Calculated properties

Q: What does DFT (r2SCAN) give for interstitial hydrogen neighboring interstitial nitrogen in 4H-SiC (P6₃mc, hexagonal) (4H polytype, charge +1, Cs symmetry, atom: the defect's N, with 1 C and 2 Si as neighbours)?
A: The on-site force constant (stiffest axis, with all other atoms held) is 58.9 eV/Å², the on-site force constant (middle axis, with all other atoms held) is 35.2 eV/Å² and the on-site force constant (softest axis, with all other atoms held) is 6.52 eV/Å².

Task: estimate the DFT (r2SCAN) result for nitrogen on a lattice site neighboring interstitial oxygen in diamond cubic Si (charge +1, Cs symmetry, atom: the defect's N, with 4 Si as neighbours).
Answer: on-site force constant (stiffest axis, with all other atoms held) 15.1 eV/Å², on-site force constant (middle axis, with all other atoms held) 9.17 eV/Å² and on-site force constant (softest axis, with all other atoms held) 7.51 eV/Å²

Q: What does DFT (r2SCAN) give for carbon on the oxygen site neighboring interstitial lithium in alpha-quartz SiO₂ (charge 0, C1 symmetry, atom: the defect's C, with 3 Si as neighbours) (remark: further local modes may be missing)?
A: The on-site force constant (stiffest axis, with all other atoms held) is 35.5 eV/Å², the on-site force constant (middle axis, with all other atoms held) is 29.4 eV/Å² and the on-site force constant (softest axis, with all other atoms held) is 9.06 eV/Å².

Task: estimate the DFT (r2SCAN) result for carbon on the oxygen site neighboring magnesium on the hafnium site in monoclinic HfO₂ (P2₁/c, monoclinic) (charge 0, at a 3-fold site of O, C1 symmetry, atom: the defect's C, with 1 O, 3 Hf and 1 Mg as neighbours).
Answer: on-site force constant (stiffest axis, with all other atoms held) 41.9 eV/Å², on-site force constant (middle axis, with all other atoms held) 8.92 eV/Å² and on-site force constant (softest axis, with all other atoms held) 5.24 eV/Å²